Simulation summary

crystal  system  theory  remark  Si 2p chemical shift relative to the same atom in the absence of the defect [eV]  initial-state contribution to the Si 2p core-level shift relative to the same atom without the defect [eV]  final-state contribution to the Si 2p core-level shift relative to the same atom without the defect [eV]
SiO2 on Si(110)  Si atom (bonded to 1 H at 1.52 Å, 1 O at 1.72 Å and 3 Si at 2.36 to 2.44 Å; bonded to the added H; 0.4 Å into the Si from the interface) at interstitial H (charge -1; 0.1 Å into the Si from the interface) in a stack  PBEsol ΔSCF on HSE06 geometries  atoms' shifts narrowly missed their lab check; one small model of the interface; the frozen core made Si's shifts 12% too large in test molecules  -0.84  -0.85  0.01